At the r2SCAN level, an O atom (bonded to 2 In and 1 Ga; 3.48 Å from the defect) at interstitial H (charge -1; as a hydroxyl; nearest metals Ga at 2.4 Å, Ga at 2.4 Å, In at 3.0 Å, In at 3.0 Å and Zn at 3.3 Å) in amorphous phase of In-Ga-Zn-O with 3:1:1 cation stoichiometry (remark: such values missed their lab check; a learned potential made the glass; metals trap two of the electrons, and in HSE06 such forms are almost never as stable as charge +1; includes a lasting rearrangement of the glass) shows an electric quadrupole coupling constant C_Q of the O-17 nucleus of 5.26 MHz and a quadrupole asymmetry parameter η of 0.60. At the PBEsol at r2SCAN's lattice level, a C–H defect pair (C_O–H_i) in ferroelectric orthorhombic HfO2 (charge +1, at a 3-fold site of O, C1 symmetry, local vibrational mode: the 3rd highest of 4, a bend or wag of H across its bond to C) shows a harmonic vibrational frequency of 852 cm-1.